Computed values

At the r2SCAN level, Sc2MgCBi [P4/mmm] (remark: metallic, and in good metals electrons carry most of the heat) shows a B/G of 1.33, a compressional wave velocity of 5.57 km/s, a transverse wave speed cT of 3.41 km/s, a vm of 3.77 km/s, a Debye temp. of 423 K and a minimum lattice contribution to the thermal conductivity of 0.98 W/(m·K).